Calculated properties

Within r2SCAN, WFe₃ in P4/mmm is found to have a 5d-projected local density of states at the Fermi level per eV per tungsten atom of 0.64 and a 3d-projected local density of states at the Fermi level per eV per iron atom of 0.37.
Within r2SCAN, Ta₆Mo₅Zn in Immm is found to have a ⟨q_Bader⟩(Ta) of 0.60 e, a ⟨q_Bader⟩(Mo) of -0.62 e and a ⟨q_Bader⟩(Zn) of -0.50 e.
C11H8N4O7 in P-1 was studied in r²SCAN+rVV10, where its heat of formation equals -0.15 eV/atom.
Y₃Ni₂Ge₂ in Immm was studied in r2SCAN, where its ε′(633 nm) equals -3.2 and its imaginary part of the dielectric constant at a wavelength of 633 nm equals 14.